| Crystal | Case | Theory | Remark | Result |
|---|---|---|---|---|
| amorphous indium gallium zinc oxide with an atomic ratio of In:Ga:Zn = 5:1:6 | Zn atom (neighbours O at 1.90, 1.96, 1.98 and 1.98 Å; nearest metal In at 3.06 Å; 2.43 Å from the defect) at interstitial H (charge +1; as a hydroxyl; nearest metals Zn at 2.4 Å, Zn at 2.4 Å, In at 2.6 Å, Ga at 2.7 Å and In at 2.9 Å) | HSE06 on r²SCAN geometries | such values missed their lab check; a learned potential made the glass | C_Q(⁶⁷Zn) 10.7 MHz; asymmetry parameter η of the electric field gradient tensor 0.45 |
| AlN(10-10) (bare) | band of the rock of CH3 bonded to N (mixed with the antisymmetric N-C stretch of CH3 bonded to N; the lower in wavenumber of 2 such; 12 modes per cell) at the reacting site after the step Hf(NMe2)4 → Hf(NMe2)3* + NMe2*, 0.9 nm² surface cell | HSE06-D3(BJ) | the product may have lower forms | harmonic vibrational frequency (intensity-weighted average) 1141 cm-1 |